Computed values

Task: estimate the DFT (r2SCAN) result for orthorhombic LiMgFeO3 (space group #44) (-1.5% uniaxial strain along [001]).
Answer: maximum local spin moment 4.036 Bohr magnetons, strain-induced change in total energy 1.613 meV atom⁻¹ and longitudinal stress in uniaxial tension (+) or compression (−) -3.742 GPa